First-principles data

[HSE06-D3(BJ)//r2SCAN+rVV10] CuCl(110) surface, ligand transfer Cl* + CH3COOH → CH3COO* + HCl, which hands CH3COO to a top Cu atom (originally bonded to 3 Cl), 1.60 nm² surface cell (remark: r2SCAN+rVV10 missed its lab check on barriers; no saddle was found; the ligand ends on another atom; the product has a lower form; the whole slab distorted, so it may not be the real surface): activation energy from the adsorbed state = 1.92 eV
[B3LYP-D4/C-PCM] third transition state in the aqueous cleavage of the Si-O bond of Si(OH)3-OSO2OH (a cluster model of SiO2 in sulfuric acid) by HO2⁻ (keeping its O-O bond), 3 further explicit waters, etchant at 1 mol/L, associative path; at this point: Si-O breaks: silicon–oxygen separation along the bond to the leaving group = 2.263 Å, magnitude of the unstable-mode frequency = 143 cm-1
[LAK on r2SCAN geometries] amorphous In2O3, In atom (bonded to 6 O; 2.53 Å from the defect) at interstitial H (charge -1; as H on metal; nearest metals In at 2.1 Å, In at 2.2 Å, In at 2.4 Å, In at 2.5 Å and In at 3.2 Å) (remark: such values missed their lab check, which had only other elements; a learned potential made the glass; usually not the lowest form at this charge; includes a lasting rearrangement of the glass): ¹¹⁵In C_Q = -312 MHz
[r2SCAN-D4//ωB97X-D3(BJ)] gas-phase adduct of Zr(NH₂)Cl₃ with NH₃ preceding protonolysis to Zr(NH₂)₂Cl₂ and HCl, spin singlet (remark: not checked against measurements): enthalpy relative to the separated reactants at 298 K = -84.1 kJ/mol
[DFT (PBEsol)] orthorhombic antipolar ZrO₂ (space group No. 61, Pbca) containing strontium on 6.25% and molybdenum on 6.25% of its cation sites, σ = 0, single SQS configuration, Zr₂₈Sr₂Mo₂O₆₄ (remark: not checked against measurements): shortest pseudocubic lattice parameter = 5.051 Å, intermediate-length cell edge in the pseudocubic setting = 5.101 Å, longest pseudocubic lattice constant = 5.254 Å
[hybrid DFT (HSE06)] N vacancy near the interface of SiO2 on Si3N4 (model 2), d = 4.9 Å from interface 2 into a-Si₃N₄, local coordination 3 × Si (remark: one site in one model; its rebonding leaves an atom further out short of a bond; this method missed its lab check): E(+3/+1) − EV, with EV of amorphous Si₃N₄ = 1.29 eV, thermodynamic transition level (+3/+1), energy below the conduction band minimum of amorphous Si₃N₄ = 3.15 eV, E(+3/+1) − EV, with EV of amorphous SiO₂ = 3.91 eV, thermodynamic transition level (+3/+1), energy below the conduction band minimum of amorphous SiO₂ = 3.57 eV
[DD-PBE0 on r2SCAN+rVV10 geometries] perovskite SrZrO3 with 1 Nb for Zr and 1 N for O in 8 formula units, lowest arrangement found, stress-free, space group P1 (remark: not checked against measurements): calculated electronic band gap = 4.5 eV
[r2SCAN+rVV10] substrate-free GeO₂ film (tetragonal rutile, P42/mnm) with (110) orientation and 4 layers of cations, 2×1 supercell, 4 HF adsorbed on each surface per 36 Å² cell (remark: not checked against measurements): average Bader charge on the cations of cation plane 1, counting inwards from the surface (mean of the two sides) = 2.61 e, average Bader charge on the cations of cation plane 2, counting inwards from the surface (mean of the two sides) = 2.59 e
[rev-vdW-DF2] the reaction Mo(NH3)P(PF3)2* → Mo(NH3)(PF3)2* + P* on Mo/N-terminated β-Mo2N(001) (remark: this method puts whole depositions too far uphill): reaction energy E_rxn, non-interacting separate adsorbates = 0.14 eV
[DFT (r2SCAN)] a-In-Zn-O (cation ratio In:Zn = 5:1), Zn atom (bonded to 4 O at 1.84 to 2.05 Å), undefected host, quenched structure no. 4 (remark: such values missed their lab check; a learned potential made the glass): ⁶⁷Zn NMR quadrupolar coupling parameter C_Q = -26.0 MHz, quadrupolar asymmetry = 0.28
[PBEsol ΔSCF on r2SCAN+rVV10 geometries] pristine Cu(111), C atom (bonded to 3 H and N; one of 4 alike) of intact adsorbed SiH2(NMe2)2, surface coverage 1.14 nm⁻² (remark: not checked against measurements; the hole is probably overscreened in this small cell): core-level C 1s binding-energy shift (relative to C bonded to 3 H and N in gaseous SiH2(NMe2)2, after adding the adsorbate-free surface's work function) = -0.45 eV
[HSE06 ΔSCF on r2SCAN+rVV10 geometries] hydroxylated (001) face of monoclinic-phase HfO₂ bearing 7.6 bridging OH groups per square nanometer, F atom (bonded to N; one of 3 alike) of intact adsorbed NF3, surface coverage 0.95 nm⁻² (remark: its lab check passed, but had no case like this; at best metastable, as a reacted form is lower; less sure, as electrons probably drifted into a level that the hole pulls down): F 1s binding energy (referenced to the vacuum level of the adsorbate-free surface, calibrated to one measured line) = 693.82 eV